First-principles data

Q: What does GGA-PBEsol give for the point defect Pt_{Au} (site 2 of 3) in orthorhombic Pd₆Au₅Zn [#71] (10% Pt doping)?
A: The density of states within about 0.4 eV of the Fermi energy is 0.771 states/eV per atom.

Q: What does GGA-PBEsol give for triclinic Y₆P₃TeSe₂ [#2]?
A: The density of states within about 0.4 eV of the Fermi energy is 0.319 states/eV per atom.

Q: What does r2SCAN+rVV10 give for the point defect V_{Ni}× (site 2 of 3) in monoclinic Ni₅Ga₆ [#12] (33-atom supercell)?
A: The density of states within about 0.4 eV of the Fermi energy is 0.397 states/eV per atom.

Q: What does r²SCAN give for tetragonal TiNb₂TaC₄ [#123]?
A: The density of states within about 0.4 eV of the Fermi energy is 0.316 states/eV per atom.

Task: estimate the r2SCAN+SOC result for tetragonal Au₅Ag [#123].
Answer: density of states within about 0.4 eV of the Fermi energy 0.292 states/eV per atom

Q: What does GGA-PBEsol give for a neutral H interstitial in ScCoSn4 [Fmmm] (24-atom cell)?
A: The density of states within about 0.4 eV of the Fermi energy is 0.511 states/eV per atom.

Q: What does vdW-DF2 give for the point defect Fe_{Co} in cubic SrLaCoH₆ [#216] (substituted fraction x = 1/8)?
A: The density of states within about 0.4 eV of the Fermi energy is 0.296 states/eV per atom, the spin polarisation near the Fermi level is 11.78 %, the net spin magnetic moment per cell is 8.191 μB and the largest single-site spin moment (m_max) is 0.808 μB.

Task: estimate the r²SCAN result for the point defect V_{Ni}× (next to 4 Co, 4 Fe and 4 Ni) in orthorhombic FeCo₂PtNi₄ [#47] (32-atom supercell).
Answer: density of states within about 0.4 eV of the Fermi energy 0.762 states/eV per atom, spin polarisation near the Fermi level -64.38 %, net spin magnetic moment per cell 40.34 μB and largest single-site spin moment (m_max) 3.074 μB

Task: estimate the HSE result for cubic PtCu₃Al₄ [#229].
Answer: density of states within about 0.4 eV of the Fermi energy 0.174 states/eV per atom

Q: What does r²SCAN give for monoclinic HfTi₄NbN₆ [#6]?
A: The density of states within about 0.4 eV of the Fermi energy is 0.393 states/eV per atom.

Q: What does r²SCAN give for Cu substituting for Ni in CaNiN [P42/mmc] (1 in 8)?
A: The density of states within about 0.4 eV of the Fermi energy is 0.385 states/eV per atom, the spin polarisation near the Fermi level is -15.71 % and the largest single-site spin moment (m_max) is 0.797 μB.

Task: estimate the LDA result for monoclinic ordered AlAs₀.₅Sb₀.₅ [#12].
Answer: density of states within about 0.4 eV of the Fermi energy 0.380 states/eV per atom

Task: estimate the HSE result for rhombohedral Ga₆AlAsSb₆ [#160].
Answer: density of states within about 0.4 eV of the Fermi energy 0.029 states/eV per atom

Q: What does rev-vdW-DF2 give for orthorhombic Ba₂Au₃Ga₄Ge [#21]?
A: The density of states within about 0.4 eV of the Fermi energy is 0.489 states/eV per atom.

Q: What does HSE give for trigonal HfZrTi₄N₆ [#156]?
A: The density of states within about 0.4 eV of the Fermi energy is 0.322 states/eV per atom.

Task: estimate the GGA-PBEsol result for Sc2SbBi [Pbcm].
Answer: density of states within about 0.4 eV of the Fermi energy 0.300 states/eV per atom

Task: estimate the r2SCAN+SOC result for tetragonal Ti₈CoRu₁₁Ir₄Al₈ [#107].
Answer: density of states within about 0.4 eV of the Fermi energy 0.261 states/eV per atom

Q: What does r2SCAN+SOC give for orthorhombic Cu₃AsTe₄ [#31]?
A: The density of states within about 0.4 eV of the Fermi energy is 0.383 states/eV per atom.

Task: estimate the r²SCAN result for hexagonal CoNi₇ [#187].
Answer: density of states within about 0.4 eV of the Fermi energy 1.333 states/eV per atom, spin polarisation near the Fermi level -78.82 % and largest single-site spin moment (m_max) 2.053 μB

Q: What does HISS give for the point defect Sn_{Ga} in orthorhombic Hf₃Co₃Ga [#63] (substituted fraction x = 1/6)?
A: The density of states within about 0.4 eV of the Fermi energy is 0.465 states/eV per atom.

Q: What does HISS give for Pt substituting for Cu in Pd3CuGa2 [P4/mmm] (1 in 4)?
A: The density of states within about 0.4 eV of the Fermi energy is 0.248 states/eV per atom.

Q: What does HSE give for the point defect Zr_{Ti} in trigonal TiNb₃C₂As₂ [#156] (substituted fraction x = 1/4)?
A: The density of states within about 0.4 eV of the Fermi energy is 0.239 states/eV per atom.

Q: What does HSE give for the point defect V_{Mg}× (next to 6 La, 6 Mg and 2 Sr) in monoclinic SrMg₆La₅ [#12] (24-atom supercell)?
A: The density of states within about 0.4 eV of the Fermi energy is 0.900 states/eV per atom.

Task: estimate the LDA result for the point defect Hg_{Au} in hexagonal Au₃Ag₃Al₂ [#189] (substituted fraction x = 1/9).
Answer: density of states within about 0.4 eV of the Fermi energy 0.231 states/eV per atom